h-boron nitride, boron vacancy paired with silicon incorporated on the boron sublattice, at the measured lattice, charge -1, spin 1/2, about C1 symmetry, nucleus: N with 3 B at 1.44 to 1.47 Å, 2.44 Å from the atom with the most spin by HSE06 → principal ¹⁴N hyperfine value (smallest in size) 9.24 MHz, principal ¹⁴N hyperfine value (middle in size) 9.27 MHz, principal ¹⁴N hyperfine value (largest in size) 14.8 MHz, core-polarization part of the isotropic ¹⁴N hyperfine coupling -1.54 MHz
aqueous-phase reaction of H2O with SiF₃-SiH₂OH (Si cluster model) that breaks the Si-Si bond, 3 further explicit waters, in pure water, associative path by LC-ωPBE-D3(BJ)/SMD//B3LYP-D4 (remark: this method missed its lab check; the change with temperature is unreliable) → log10 of the Eyring rate per bond in s⁻¹ (80 °C, in pure water) -4.2, log10 of the Eyring rate per bond in s⁻¹ (160 °C, in pure water) -2.6
nitrided 4H-SiC/SiO₂ stack with (0001) and (000-1) interfaces, C atom (bonded to 4 Si at 1.81 to 1.87 Å; 2.8 Å from the defect's centre; 1.5 Å into the 4H-SiC from the interface at the Si face (0001) of 4H-SiC) at interstitial H (charge -1; 0.7 Å into the amorphous SiO2 from the interface at the Si face (0001) of 4H-SiC) in a stack by r2SCAN ΔSCF on HSE06 geometries (remark: atoms' shifts narrowly missed their lab check; one small model of the interface) → core-level C 1s binding-energy shift (relative to the same atom without the defect) 0.32 eV
isolated Ni adatom at the A-type step (square microfacet) of Au(111) by transition-state theory on r2SCAN+rVV10 (remark: this method missed its lab check on barriers) → rate per path of hopping along the step's foot (25 °C) 170 s⁻¹, rate per path of hopping along the step's foot (100 °C) 22000 s⁻¹, rate per path of hopping along the step's foot (250 °C) 5.4e+06 s⁻¹, rate per path of hopping along the step's foot (400 °C) 1.2e+08 s⁻¹
gaseous IrCp(CO)(OH2), name: aqua(carbonyl)(cyclopentadienyl)iridium by G0W0@ωB97X-D3(BJ)//ωB97X-D3(BJ) (remark: not checked against measurements) → binding energy of occupied level 7 (counted from the highest, with levels of like energy grouped) 13.1 eV, binding energy of occupied level 8 (counted from the highest, with levels of like energy grouped) 13.7 eV, binding energy of occupied level 9 (counted from the highest, with levels of like energy grouped) 14.0 eV, binding energy of occupied level 10 (counted from the highest, with levels of like energy grouped) 14.1 eV, binding energy of occupied level 11 (counted from the highest, with levels of like energy grouped) 14.7 eV, binding energy of occupied level 12 (counted from the highest, with levels of like energy grouped) 15.2 eV
intact Si–O bond near the interface between Si₄O₅N₂ and Si(001), 1.3 Å into the Si from interface 2, total charge 0, reaction: Si-O + H2 → Si-H + H-O by RPBE (remark: one path at one site in one model; not checked against measurements) → forward barrier 1.08 eV, reverse barrier 0.99 eV, reaction energy (final less initial state) 0.08 eV
monoclinic hafnium oxide [No. 14], manganese incorporated on the hafnium sublattice, charge -2, 5 unpaired electrons, no free-carrier scattering, 1e20 defects/cm³, averaged over directions by PBEsol (partly with r2SCAN force constants) + T-matrix and Boltzmann transport (remark: the same calculation in r2SCAN missed its lab check on dopants that give free carriers; leaves out scattering by the defect's spin or reorientation; the host's anharmonic force constants fit less well than usual) → lattice thermal conductivity at 300 K (with only the defect's mass change) 12.4 W/(m K)
near-interface Si_Al in an a-Al₂O₃/a-SiO₂ stack, 0.1 Å into the amorphous Al2O3 from interface 2, at a site bonded to 4 O by r²SCAN (remark: one site in one model; the glass itself may hold the carrier; includes a wider rearrangement of the stack; not converged with the cell's size; the same calculation in HSE06 missed its lab check) → transition level above valence band of amorphous Al2O3 (+1/-1) 3.59 eV
hydroxylated α-Al₂O₃(0001) (15.3 bridging OH/nm²), Al atom (in C4H13AlN; bonded to 2 H and N, and to 2 O of the surface) of the adsorbed product of the step O-H* + AlH3(NEtMe2) → O-AlH2(NEtMe2)* + H2, coverage 0.73 per nm² by r2SCAN on r2SCAN+rVV10 geometries (remark: the product may have lower forms) → Bader charge of Al (ground state) 2.36 e, Bader charge of Al (with the core hole, counting its charge) 2.52 e, adsorbate's gain of Bader electrons with the core hole (which overstates the charge transfer) 0.28
β-silicon nitride, titanium incorporated on the silicon sublattice paired with a silicon-on-nitrogen antisite defect, charge +3, spin 1, on the N site with 3 Si at a mean 1.74 Å, about Cs symmetry, nucleus: Ti with 6 N at 2.47 to 2.61 Å and 3 Si at 2.71 to 2.80 Å, part of the defect and with the most spin by PBEsol on HSE06 geometries (remark: transition-metal guests' couplings missed their lab check; much of the isotropic part may be the PAW potential's error; the orbital term is left out, and may be large) → isotropic ⁴⁷Ti hyperfine coupling a 14.0 MHz
six-coordinate site of α-AlF₃(01-12), reaction Al(OiPr)* + F* + iPrOH(g) → Al(OiPr)2* + HF(g) at a top Al atom (originally bonded to 6 F), 1.92 nm² cell by rev-vdW-DF2//r2SCAN+rVV10 (remark: not checked against measurements; a state may be metastable) → reaction energy of the ligand's uptake 0.45 eV
adsorbed W 2-mer on O-modified Mo(110) (2×1 adlayer, θ = 1/2, threefold-coordinated sites), lowest form found, including any reaction with the surface by PBEsol (remark: the same calculation in r2SCAN+rVV10 missed its lab check; it reacts with the surface, and a lower structure may well be missing) → binding energy per atom against isolated adatoms (positive if bound) 1.11 eV, energy per atom relative to the bulk metal 1.36 eV, binding energy per atom against free atoms (positive if bound) 7.78 eV
aluminum nitride, nitrogen interstitial paired with scandium incorporated on the aluminum sublattice, charge +1, spin 1, about Cs symmetry, nucleus: Al with 4 N at 1.86 to 1.90 Å, 4.34 Å from the atom with the most spin, mean of 2 alike by PBEsol on HSE06 geometries (remark: the isotropic part lacks core polarization) → isotropic ²⁷Al hyperfine coupling a 4.47 MHz, axial ²⁷Al hyperfine coupling b (A∥ = a + 2b) 0.64 MHz
amorphous oxide with a metal composition of In:Ga:Zn = 1:3:6, Ga atom (bonded to 4 O; 2.59 Å from the defect) at interstitial H (charge +1; as a hydroxyl; nearest metals Zn at 2.4 Å, Zn at 2.4 Å, Zn at 2.5 Å, Ga at 2.6 Å and Zn at 2.6 Å) by r²SCAN (remark: not checked against measurements; a learned potential made the glass; without the cell's charged background, about 0.2 eV higher per unit of positive charge; with the core hole its sign may differ) → initial-state Ga 1s binding-energy shift (relative to its element's mean in the defect-free film) -0.03 eV, initial-state Ga 1s binding-energy shift (relative to the same atom without the defect) -0.11 eV
freestanding HfO₂ membrane with (100) faces and 6 cation layers, derived from the polar oIII polymorph (Pca2_1), polar axis c, 1×2 cell, bare, doped with 2 In for Hf and 1 O vacancy per 51 Å² cell, dopants in the outermost cation layer by PBEsol on r2SCAN+rVV10 geometries (remark: the same calculation in r2SCAN+rVV10 missed its lab check; the doped film is only metastable; the doped film is only metastable with the dopants in the middle; includes a rearrangement of a face with the dopants in the middle) → segregation energy from the film's middle (negative if favorable) -0.695 eV per In
gaseous AlCl3(SMe2), name: trichloro(dimethyl sulfide)aluminium by binary-encounter-Bethe (BEB) theory on G0W0 levels//ωB97X-D3(BJ) (remark: not checked against measurements) → electron energy at the peak of the ionization cross section 68 eV